compound  symmetry  theory  transverse sound velocity v_t of the polycrystalline aggregate [km s⁻¹]  Debye temperature from elastic constants [K]
BaPtSn2Si (barium platinum tin silicide)  I4mm  HSE12s  2.394  273.8
Na2Ag2Br3I  P4/mmm  SG4  1.481  168.1
B7N2P4As  R3m  DFT-PBEsol  6.092  923.3
Pb3CdS4 (lead cadmium sulfide)  C2/m  DFT-PBEsol  1.881  216.9
Ba2Mg3CdGe4 (barium magnesium cadmium germanide)  C222  PET-OMat-S (machine-learned potential)  2.574  287.7
CaAsPN4  Cc  PET-OMat-S (machine-learned potential)  3.445  482.8
TiWCrC3 (titanium tungsten chromium carbide)  P3m1  DFT-PBEsol  4.356  679.7
MnFeO3 (manganese iron oxide)  R3  DFT-PBEsol  3.429  539.0